{"compound": "MgGaGe", "space_group": "P4/nmm", "method": "r2SCAN meta-GGA", "spin polarisation of the current, negative for the minority spin [%]": 0.0, "lowest plasma frequency of any direction [eV]": 5.62, "highest plasma frequency of any direction [eV]": 8.02, "resistivity times mean free path [10⁻¹⁶ Ω m²]": 10.2, "resistivity times mean free path, along the best axis [10⁻¹⁶ Ω m²]": 8.5, "resistivity times mean free path, along the worst axis [10⁻¹⁶ Ω m²]": 17.3}
{"compound": "intermetallic Y₇Pt₃", "space_group": "P6₃mc", "method": "r2SCAN meta-GGA", "spin polarisation of the current, negative for the minority spin [%]": 14, "lowest plasma frequency of any direction [eV]": 1.25, "highest plasma frequency of any direction [eV]": 1.26, "resistivity times mean free path [10⁻¹⁶ Ω m²]": 40.6, "resistivity times mean free path, along the best axis [10⁻¹⁶ Ω m²]": 40.1, "resistivity times mean free path, along the worst axis [10⁻¹⁶ Ω m²]": 40.8}
{"compound": "intermetallic CaMgCu₃Zn", "space_group": "P6̄m2", "method": "r2SCAN meta-GGA", "spin polarisation of the current, negative for the minority spin [%]": 0.0, "lowest plasma frequency of any direction [eV]": 5.58, "highest plasma frequency of any direction [eV]": 7.83, "resistivity times mean free path [10⁻¹⁶ Ω m²]": 10.8, "resistivity times mean free path, along the best axis [10⁻¹⁶ Ω m²]": 7.4, "resistivity times mean free path, along the worst axis [10⁻¹⁶ Ω m²]": 14.0}
{"compound": "Sn₂TaS₂ (tin tantalum sulfide)", "space_group": "R3̄m", "method": "r2SCAN meta-GGA", "spin polarisation of the current, negative for the minority spin [%]": 0.0, "lowest plasma frequency of any direction [eV]": 2.98, "highest plasma frequency of any direction [eV]": 6.15, "resistivity times mean free path [10⁻¹⁶ Ω m²]": 16.0, "resistivity times mean free path, along the best axis [10⁻¹⁶ Ω m²]": 12.3, "resistivity times mean free path, along the worst axis [10⁻¹⁶ Ω m²]": 40.4}
{"compound": "Rh₃PbB₂ (rhodium lead boride)", "space_group": "P6/mmm", "method": "r²SCAN+rVV10", "spin polarisation of the current, negative for the minority spin [%]": 0.0, "root-mean-square Fermi velocity [10⁵ m/s]": 3.94, "lowest plasma frequency of any direction [eV]": 2.68, "resistivity times mean free path [10⁻¹⁶ Ω m²]": 16.2, "resistivity times mean free path, along the best axis [10⁻¹⁶ Ω m²]": 8.6, "resistivity times mean free path, along the worst axis [10⁻¹⁶ Ω m²]": 28.5}
{"compound": "CoAl₃Te (cobalt aluminum telluride)", "space_group": "P4/nmm", "method": "r²SCAN+rVV10", "spin polarisation of the current, negative for the minority spin [%]": 0.0, "root-mean-square Fermi velocity [10⁵ m/s]": 4.83, "lowest plasma frequency of any direction [eV]": 1.35, "resistivity times mean free path [10⁻¹⁶ Ω m²]": 20.7, "resistivity times mean free path, along the best axis [10⁻¹⁶ Ω m²]": 14.7, "resistivity times mean free path, along the worst axis [10⁻¹⁶ Ω m²]": 110.8}
{"compound": "Nb₄CuGe₃ (niobium copper germanide)", "space_group": "I4/mcm", "method": "r2SCAN meta-GGA", "spin polarisation of the current, negative for the minority spin [%]": 0.0, "lowest plasma frequency of any direction [eV]": 2.48, "highest plasma frequency of any direction [eV]": 3.12, "resistivity times mean free path [10⁻¹⁶ Ω m²]": 23.5, "resistivity times mean free path, along the best axis [10⁻¹⁶ Ω m²]": 19.0, "resistivity times mean free path, along the worst axis [10⁻¹⁶ Ω m²]": 26.6}
{"compound": "Y₂IrI₂ (yttrium iridium iodide)", "space_group": "P6₃/mmc", "method": "r²SCAN+rVV10", "spin polarisation of the current, negative for the minority spin [%]": 0.0, "root-mean-square Fermi velocity [10⁵ m/s]": 3.71, "resistivity times mean free path [10⁻¹⁶ Ω m²]": 37.0, "resistivity times mean free path, along the best axis [10⁻¹⁶ Ω m²]": 29.9, "highest plasma frequency of any direction [eV]": 2.73}
{"compound": "Th₂NiC₂ (thorium nickel carbide)", "space_group": "I4/mmm", "method": "r2SCAN meta-GGA", "spin polarisation of the current, negative for the minority spin [%]": 0.0}
{"compound": "Ba₃Sr₂Ge₃ (barium strontium germanide)", "space_group": "Ima2", "method": "r2SCAN meta-GGA", "spin polarisation of the current, negative for the minority spin [%]": 0.0, "lowest plasma frequency of any direction [eV]": 0.76, "highest plasma frequency of any direction [eV]": 1.81, "resistivity times mean free path [10⁻¹⁶ Ω m²]": 67.8, "resistivity times mean free path, along the best axis [10⁻¹⁶ Ω m²]": 49.6, "resistivity times mean free path, along the worst axis [10⁻¹⁶ Ω m²]": 213.0}
{"compound": "Bf-titanium monoboride", "method": "r2SCAN meta-GGA", "spin polarisation of the current, negative for the minority spin [%]": 0.0}
{"compound": "intermetallic HfCoSn", "space_group": "P6̄2m", "method": "r2SCAN meta-GGA", "spin polarisation of the current, negative for the minority spin [%]": 0.0, "lowest plasma frequency of any direction [eV]": 0.83, "highest plasma frequency of any direction [eV]": 3.42, "resistivity times mean free path [10⁻¹⁶ Ω m²]": 43.0, "resistivity times mean free path, along the best axis [10⁻¹⁶ Ω m²]": 16.1, "resistivity times mean free path, along the worst axis [10⁻¹⁶ Ω m²]": 256.3}
{"compound": "MoAlB₄ (molybdenum aluminum boride)", "space_group": "P6/mmm", "method": "r2SCAN meta-GGA", "spin polarisation of the current, negative for the minority spin [%]": 0.0, "lowest plasma frequency of any direction [eV]": 5.63, "highest plasma frequency of any direction [eV]": 6.10, "resistivity times mean free path [10⁻¹⁶ Ω m²]": 9.2, "resistivity times mean free path, along the best axis [10⁻¹⁶ Ω m²]": 8.7, "resistivity times mean free path, along the worst axis [10⁻¹⁶ Ω m²]": 9.4}
{"compound": "Sr3Au2Te2", "space_group": "R-3m", "method": "r2SCAN meta-GGA", "spin polarisation of the current, negative for the minority spin [%]": 0.0, "lowest plasma frequency of any direction [eV]": 0.02, "highest plasma frequency of any direction [eV]": 2.42, "resistivity times mean free path [10⁻¹⁶ Ω m²]": 111.1, "resistivity times mean free path, along the best axis [10⁻¹⁶ Ω m²]": 74.0, "Fermi velocity [10⁵ m/s]": 8.65}
{"compound": "intermetallic La₃Ga", "space_group": "Cmcm", "method": "DFT (PBE)", "spin polarisation of the current, negative for the minority spin [%]": 0.0}
{"compound": "intermetallic SrMgIn₈", "space_group": "P4/m", "method": "r2SCAN meta-GGA", "spin polarisation of the current, negative for the minority spin [%]": 0.0}